We ran optB88-vdW on a (10-10)-oriented intermetallic BaPd2Au surface (No. 166) (5.3 Å thin film) (remark: doubtful) and found that its work function is 3.6 eV.
We ran HSEsol on NbFe2In (Fm-3m) and found that its density of states within about 0.4 eV of the Fermi level is 0.002 states/eV per atom.
When a (11-20) surface slab of intermetallic BaLa3 (≈11 Å thick, Ba → Sr substitution at the outermost Ba sites) is calculated with HSE12s, the work function is 2.8 eV.
We ran PET-MAD-S 1.6 (machine-learned potential) on the point defect Sn_Bi in intermetallic Pt5InBi (No. 123) (1/4 substitution) and found that its substitution energy is -0.9 eV.
We ran PBEsol on the neutral point defect V_N in Ga4NAs3 (No. 38) (32-atom supercell) and found that its density of states within about 0.4 eV of the Fermi level is 0.211 states/eV per atom.
When Ti8SiGeC4S2 (No. 44) is calculated with r2SCAN, the mean distance from Ge to its 6 nearest neighbours is 2.729 Å.
We ran LDA on a sheet of CoSeBr (C2/m) (1 layer) and found that its ionization potential is 5.3 eV.
When the point defect Cr_Mn in BaMnF4 (barium manganese fluoride) (No. 36) (1/4 substitution) is calculated with HSE06 (remark: not the ground state; doubtful: two programs disagree under PBEsol), the calculated widest gap near the Fermi level is 3.594 eV and the calculated gap between filled and empty levels is 3.594 eV.
When the neutral point defect V_Zr in magnesium zirconium oxide Mg2ZrO4 (No. 12) (42-atom supercell) is calculated with r2SCAN, the calculated widest gap near the Fermi level is 3.297 eV and the calculated gap between filled and empty levels is 0.131 eV.
When GaSe (gallium selenide) (No. 63) is calculated with vdW-DF2, the calculated band gap is 0.6 eV. When GaSe (layered) is measured, the band gap is 2.05 eV.
We ran HSEsol on Ni2SeTe2 (P-1) and found that its calculated band gap is 0.0 eV.
When P substituting for As in Sn2As2Te5 (P-3m1) (12.5% P) is calculated with SCAN0 (remark: doubtful), the calculated widest gap near the Fermi level is 0.753 eV and the calculated gap between filled and empty levels is 0.753 eV.
We ran r2SCAN on the (10-10) surface of WTiC2 (P31m) (14.8 Å film) and found that its calculated band gap is 0.0 eV.
When a (10-11) surface slab of intermetallic Pt2Sn5 (≈8 Å thick, Sn → Ge substitution at the outermost Sn sites) is calculated with SG4, the work function is 4.2 eV.
We ran MACE-MPA-0 (machine-learned potential) on CsRbAg6Te4 (C2/m) and found that its volume is 39 Å³ per atom.
When Ca2SCl2 (No. 166) is calculated with r2SCAN+D3(BJ), the volume is 26 Å³ per atom.
We ran mBEEF on the neutral point defect V_O (next to 1 Ir and 2 Sc) in scandium iridium chromium oxide Sc2IrCrO8 (No. 65) (24-atom supercell, referenced to the pure elements) (remark: doubtful: it includes the strain energy of another functional's geometry) and found that its defect formation energy is 3.1 eV.
We ran HSE06 on the neutral point defect F_i in Ga2O3 (gallium oxide) (No. 194) (40-atom cell, O-rich growth conditions) and found that its defect formation energy is 1.9 eV.
When a (11-20)-oriented intermetallic Ti2In surface (No. 194) (7.0 Å thin film) is calculated with LDA, the density of states within about 0.2 eV of the Fermi level is 1.727 states/eV per atom.
When the (001) face of palladium platinum germanide Pd3PtGe2 (No. 15) (5.7 Å thin film) is calculated with PBEsol (remark: doubtful: this method may have relaxed the cell to another structure than the given one), the density of states within about 0.2 eV of the Fermi level is 0.557 states/eV per atom.
When a (110)-oriented intermetallic TiVRuSn surface (No. 216) (4.4 Å thin film) is calculated with r2SCAN+D3(BJ), the net moment is 0.8 μB per atom.
We ran PET-OMAD-S (machine-learned potential) on intermetallic V3W2Mo3 (No. 71) (remark: without LO-TO splitting) and found that its top optical phonon is 292 cm⁻¹.
We ran r2SCAN+SOC on the neutral point defect In_i in intermetallic Ca2RhIn3 (No. 194) (36-atom supercell, referenced to the pure elements) (remark: doubtful: it includes the strain energy of another functional's geometry) and found that its defect formation energy is 1.7 eV.
We ran r2SCAN on the (100) surface of ZrCuSi2 (P4/nmm) (7.4 Å film) (remark: doubtful: it includes the strain energy of another functional's geometry) and found that its surface energy is 2.0 J/m².
When the (110) surface of Ba2CaFeO6 (Fm-3m) (11.5 Å film) is calculated with HSE06 (remark: doubtful), the electron affinity is 4.4 eV.
We ran MGGAC on ZrTiTe6 (P-1) and found that its density of states within about 0.4 eV of the Fermi level is 0.252 states/eV per atom.
When the point defect Pb_Ag (site 2 of 4) in intermetallic AgAl (No. 42) (1/12 substitution) is calculated with HSE06, the substitution energy is 1.1 eV.
When a (100)-oriented intermetallic MgPtIn surface (No. 107) (8.7 Å thin film) is calculated with r2SCAN+SOC, the surface energy is 1.2 J/m².
We ran optB88-vdW on a (11-20)-oriented zinc metasilicate ilmenite surface (4.8 Å thin film) (remark: doubtful: it includes the strain energy of another functional's geometry) and found that its surface energy is 1.5 J/m².
When the point defect Bi_Sn in zinc aluminum tin nitride ZnAl2SnN4 (No. 6) (1/4 substitution) is calculated with HSE06, the calculated gap between filled and empty levels is 0.787 eV, the net spin moment of the cell is 1 μB and the largest spin moment on one atom is 0.325 μB.
When the point defect S_P in In3P2O8 (No. 220) (1/8 substitution) is calculated with r2SCAN, the substitution energy is 6.0 eV.
We ran PBEsol on the (0001) face of rhodium palladium arsenide RhPd3As8 (No. 148) (6.9 Å thin film) (remark: doubtful: the cells may differ in a second way, such as a distortion that only some of them made, so their differences needn't come from the stated change) and found that its density of states within about 0.2 eV of the Fermi level is 0.510 states/eV per atom.